## Cr₂Ni₉Sn [#123]
DFT (r2SCAN) results
lattice constant a: 3.587 Å
lattice constant c: 10.73 Å

## L10 CoPt [#123], Be dopant on a Co site (Be_{Co}), on 1 of 16 sublattice sites
DFT (PBEsol) results
lattice constant a: 2.661 Å
lattice constant c: 3.642 Å
mean distance between the dopant and its 12 nearest neighbours: 2.630 Å
relative change in volume per atom: -0.469 %

## NaC₄N₃ [#2], B dopant on a C site (B_{C}) (site 2 of 4), 6.25% B doping
DFT (r2SCAN) results
lattice constant a: 3.652 Å
lattice constant b: 7.771 Å
lattice constant c: 9.335 Å
mean nearest-neighbor distance d_NN of the dopant site: 1.278 Å
relative change in volume per atom: 1.619 %

## Pb₃SnS₄ [#65], In dopant on a Pb site (In_{Pb}) (site 2 of 2), on 1 of 12 sublattice sites
DFT (PBEsol) results
lattice constant a: 8.261 Å
lattice constant b: 11.70 Å
lattice constant c: 4.140 Å
mean distance between the dopant and its 6 nearest neighbours: 2.921 Å
relative change in volume per atom: -0.760 %

## Y₄Zr₃O₁₂ [#2], H dopant on an O site (H_{O}) (site 1 of 6), on 1 of 24 sublattice sites
hybrid DFT (HSE06) results
lattice constant a: 6.310 Å
lattice constant b: 6.351 Å
lattice constant c: 6.545 Å
mean distance between the dopant and its 3 nearest neighbours: 2.242 Å
relative change in volume per atom: 0.038 %

## Ti₃RhZn₂ [#99], Li dopant on a Zn site (Li_{Zn}) (next to 1 Rh, 9 Ti and 4 Zn), on 1 of 8 sublattice sites
DFT (r2SCAN) results
lattice constant a: 3.126 Å
lattice constant c: 9.362 Å
mean distance between the dopant and its 14 nearest neighbours: 2.901 Å
relative change in volume per atom: 0.248 %

## KMgTlSiTe4 [I222], Ga substituting for Mg, 1 in 4
DFT (r2SCAN) results
lattice constant a: 7.059 Å
lattice constant b: 8.542 Å
lattice constant c: 8.633 Å
mean distance between the dopant and its 4 nearest neighbours: 2.790 Å
relative change in volume per atom: -0.557 %

## HfCrN [#129], Fe dopant on a Cr site (Fe_{Cr}), on 1 of 8 sublattice sites
DFT (r2SCAN) results
remark: doubtful: the cells may be in different spin or electronic states, so their differences needn't come from the stated change
lattice constant a: 3.140 Å
lattice constant c: 7.412 Å
relative change in volume per atom: 3.066 %

## Ta₂Si [#140], Ag dopant on a Ta site (Ag_{Ta}), on 1 of 16 sublattice sites
DFT (r2SCAN) results
lattice constant a: 6.178 Å
lattice constant c: 5.035 Å
mean distance between the dopant and its 15 nearest neighbours: 3.028 Å
relative change in volume per atom: 0.052 %

## LaRhAl₄Si₂ [#123], Sn dopant on an Al site (Sn_{Al}), on 1 of 16 sublattice sites
DFT (r2SCAN) results
lattice constant a: 4.285 Å
lattice constant c: 8.024 Å
mean distance between the dopant and its 9 nearest neighbours: 2.863 Å
relative change in volume per atom: 1.447 %

## AlB₂As₃ [#156], Te dopant on an As site (Te_{As}) (next to 3 Al and 1 B), on 1 of 27 sublattice sites
DFT (r2SCAN) results
lattice constant a: 3.578 Å
lattice constant c: 9.064 Å
mean distance between the dopant and its 4 nearest neighbours: 2.461 Å
relative change in volume per atom: 0.730 %

## Sc₂Te, (100) thin film, roughly 8 angstroms thick
DFT (PBEsol) results
lattice constant a: 3.893 Å
lattice constant b: 10.46 Å
average nearest-neighbor distance: 2.918 Å
distance between the outermost atomic planes: 5.260 Å